Computed values

HSE06 gives the O–H complex (O_i–H_i) in zinc blende Si0.5Ge0.5 (atomically ordered alloy, net magnetization 1 μB/cell (q = 0), 0 μB/cell (q = -1)) (remark: one charge is never the lowest (negative U); the carrier changes its orbital on the way; such barriers missed their lab check, and real ones can be far lower) a ΔE_b for electron capture, q = 0 (classical, from potential energy curves along the configuration coordinate) of 0.02 eV, a Marcus barrier height for electron trapping at the defect with charge 0 of 0.03 eV and a Marcus activation energy for hole capture by the defect in charge state -1 of 0.00 eV. HSE06 predicts that a C vacancy next to a vanadium-for-Si substitution in 4H-CSi [P63mc, hexagonal] (at h-C and h-Si lattice sites, total magnetization 2 μB for q = +1 and 1 μB for q = 0) (remark: the spin is unsure; the carrier changes its orbital on the way; from an extrapolated curve; such barriers missed their lab check, and real ones can be far lower) has a ΔE_b for electron capture, q = +1 (classical, from potential energy curves along the configuration coordinate) of 0.63 eV.